According to r2SCAN+rVV10, a free-standing (100) film of 6 cation layers cut from non-polar orthorhombic (Pbcn) ZrO2 (indexed on a 5.0 × 5.6 × 5.2 Å cell, with 1 × (O replaced by NH) on each face per 29 Å² cell) (remark: the same calculation in HSE06 missed its lab check; the Pbcn crystal isn't quite a minimum; it may have no barrier to the lower form; sensitive to the arrangement of H; only metastable; the k-mesh can miss a band edge) has an ionisation energy (from the bulk band edge, mean of both faces) of 6.71 eV.

At the r2SCAN+rVV10 level, a free-standing (111) film of 5 cation layers cut from polar orthorhombic (Pca21) HfO2 (polar axis c, with 1 × (3 O replaced by 2 N) on each face per 45 Å² cell) (remark: the same calculation in HSE06 missed its lab check; the k-mesh can miss a band edge) shows an ionisation energy (from the bulk band edge, polarization's positive face) of 5.86 eV.